Simulation summary

crystal; symmetry; system; method; remark; result
orthorhombic La2Au3AgAl4; No. 21; substitutional In on the Al site (site 2 of 3), 1/12 substitution; HSE06; -; density of states within about 0.4 eV of the Fermi energy 0.428 states/eV per atom
monoclinic Zr2TiGa2; No. 12; substitutional Nb on the Ti site, 1/7 substitution; PBEsol; -; density of states within about 0.4 eV of the Fermi energy 0.952 states/eV per atom
Ca2Pd3AgAs4; P-4m2; -; r²SCAN; -; density of states within about 0.4 eV of the Fermi energy 0.341 states/eV per atom
triclinic VHf2NbC4; No. 2; substitutional B on the C site (next to 3 Hf, 1 Nb and 2 V), 1/16 substitution; r2SCAN+SOC; -; density of states within about 0.4 eV of the Fermi energy 0.365 states/eV per atom
tetragonal YRhPtSi2; No. 119; neutral Si antisite on the Rh site, 25-atom host supercell; HSE06; -; density of states within about 0.4 eV of the Fermi energy 0.354 states/eV per atom
CuMnBr6; C2/m; neutral Br vacancy (site 2 of 2), 24-atom cell; GAM; -; "density of states within about 0.4 eV of the Fermi energy 0.724 states/eV per atom; spin polarization ratio near the Fermi energy 41.54 %; net spin magnetic moment per cell 7.046 μ_B; largest local magnetic moment (spin contribution) 3.890 μ_B"
Mg4Ce2PtCu; Pm; -; PBEsol+SOC; doubtful: the average over energy may be far from the value at the Fermi level itself, and can even change the other way; density of states within about 0.4 eV of the Fermi energy 2.319 states/eV per atom
trigonal HfZr2Co3; No. 164; -; r²SCAN; doubtful: two programs disagree under PBEsol; "density of states within about 0.4 eV of the Fermi energy 0.527 states/eV per atom; largest local magnetic moment (spin contribution) 1.468 μ_B"